Within r2SCAN+rVV10, ordered Zr0.25Ti0.75Se2 [R-3m] is found to have a Drude plasma energy ħΩ_p of 0.89 eV, an rms Fermi velocity ⟨v_F²⟩^(1/2) of 2.54 ×10⁵ m/s, a ρ0λ product of 182 ×10⁻¹⁶ Ω m², a minimum unscreened plasma frequency of 0.36 eV, a plasma frequency along the direction where it is highest of 1.06 eV and a product of resistivity and electron mean free path along the most favourable axis of 134 ×10⁻¹⁶ Ω m².
Mg4Pd5Sn6 [R3m] was studied in r²SCAN, where its D(EF) with spin-orbit interaction equals 0.39 per eV per atom.
La3PdPt2 [R-3c] was studied in r²SCAN, where its λ at the reflectance dip equals 500 nm and its minimum reflectance of the dip equals 32 %.
Within r2SCAN+U, Cs2Mn(SO4)F3 [P21/c] is found to have an elastic stiffness constant C11 of 58.0 GPa, an elastic stiffness constant C12 of 16.6 GPa, an elastic stiffness constant C13 of 17.1 GPa, an elastic stiffness constant C22 of 41.9 GPa, an elastic stiffness constant C23 of 24.5 GPa and an elastic stiffness constant C33 of 47.1 GPa.